DFT results

## clean (110) surface of molybdenum, Mo atom (in ClMoO2; bonded to 2 O and Cl, and to 3 Mo of the surface) of reacted MoO2Cl2 (split into ClMo (on Mo), 2 × O (on Mo) and Cl (on Mo)), adsorbed at an areal density of 0.89/nm²
r2SCAN+rVV10 results
remark: other products may be lower
shortest bond length Mo-O: 2.14 Å
longest bond length Mo-O: 2.21 Å
bond length Mo-Cl: 2.30 Å
shortest bond length Mo-Mo (to the surface): 2.48 Å
longest bond length Mo-Mo (to the surface): 2.72 Å
height above the adsorbate-free surface's top heavy atom: 1.8 Å